Calculated properties

We ran r2SCAN+D3(BJ)-ATM on Y$_3$PtZn$_3$Si$_2$ (10$\bar{1}$0) [P$\bar{6}$2m] (17.6 Å film) and found that its E$_{vac}$ − E$_F$ is 2.97 eV. We ran HISS on RaBe$_2$P$_2$ (100) [I4/mmm] (11.3 Å film) (remark: doubtful: it includes the strain energy of another functional's geometry) and found that its E$_{surf}$ is 0.80 J m-2. We ran PBEsol on the I$_\text{S}$ defect (site 2 of 3) in pentavanadium octasulfide [C2/m] (1 in 16) and found that its DOS near E$_F$ (about ±0.4 eV) is 0.620 states/eV per atom, its spin polarization P close to the Fermi level is 15.13 %, its total spin magnetic moment of the cell is 3.09 μ_B and its largest local magnetic moment (spin contribution) is 1.364 μ_B. We ran optB88-vdW on YRh$_4$Ge$_2$ [P4$_2$/mnm] (remark: doubtful: it includes the strain energy of another functional's geometry) and found that its ΔH$_f$ is -0.61 eV per atom. When Nd$_2$CuZn$_4$Ga$_3$ [P$\bar{4}$m2] is calculated with SevenNet-l3i5 (machine-learned potential), the cell volume per atom is 18.9 A^3/atom. When ordered Sn$_{0.5}$Si$_{1.5}$GeC (110) [Fmm2] (4.9 Å film) is calculated with HSE06, the calculated band gap E$_g$ is 1.11 eV. When the Zr$_\text{W}$ defect in WC-type tungsten mononitride (1 in 18) is calculated with r2SCAN, the a is 2.866 Å, the lattice constant c is 2.891 Å, the mean distance between the dopant and its 6 nearest neighbours is 2.242 Å and the relative change in mean atomic volume is 0.943 %. When TaW (311) [Fd$\bar{3}$m] (3.9 Å film) is calculated with HISS (remark: doubtful: it includes the strain energy of another functional's geometry), the E$_{surf}$ is 3.68 J m-2.